Simulation summary

crystal; symmetry; system; experimental value; method; result
As2 Fe1 O4; P4_2/mbc; -; -; r²SCAN+U+rVV10; volume 14.3 Å³ per atom
D023 ZrAl3; I4/mmm; -; -; DFT (r2SCAN); bulk modulus 110 GPa
Ag1 As1 S1 (100); Pnma; -; -; r²SCAN+rVV10; ionization potential 4.73 eV
Cr1 N3 Zn2; Cmc2_1; -; -; DFT (r2SCAN); bulk modulus 172 GPa
Al1 Cu1 Hg3 O5; P2_1; -; -; DFT (r2SCAN); volume 14.0 Å³ per atom
Na2 O13 W4; P-1; -; band gap 3.1 eV; G0W0 with spin-orbit coupling; computed band gap 4.28 eV
Sb2 Zn3; P2/m; -; Sb2 Zn3 (phase not stated): formation enthalpy -30.5 kJ/mol (298 K); the learned potential PET-MAD, at its own relaxed structure and not DFT's; "volume in a learned potential, at its own relaxed structure 24.88 Å³ per atom; formation energy in a learned potential, at its own relaxed structures -0.035 eV per atom; energy above rivals in a learned potential, at its own relaxed structures 33 meV per atom"
Hf1 O5 Zn3; Pca2_1; -; -; DFT (r2SCAN); formation energy -2.32 eV per atom
Al1 Ba2 N3 Sr1; P2_1/m; no spin; -; DFT (r2SCAN); computed least direct gap 0.50 eV
Sb2 Se7 V1; P-1; -; -; r²SCAN+rVV10; volume 26.4 Å³ per atom
Co2 Mn1 O6 Si1; Pna2_1; -; -; r²SCAN+U; volume 9.9 Å³ per atom
Mn2 Na3 P3; Imma; -; -; DFT (r2SCAN); formation energy -0.58 eV per atom